First-principles data

When the Ag_Cu + N_i defect complex in Cu (Fm3̄m) (supercell, N_sites = 108) is calculated with RPBE on rescaled r2SCAN geometries (remark: not checked against measurements; only an order of magnitude, with no vibrational entropy), the log10 of the equilibrium pairing constant (the pairs' concentration over the product of the lone atoms', all per host atom, in dilute solution at 100 °C) is 2.1 and the log10 of the equilibrium pairing constant (the pairs' concentration over the product of the lone atoms', all per host atom, in dilute solution at 400 °C) is 1.8.